Computed values

r2SCAN on r2SCAN+rVV10 geometries run on adsorbate-free Ru(0001), intact adsorbed acetic acid, surface coverage 0.99 nm⁻² finished: work function with the adsorbate = 4.10 eV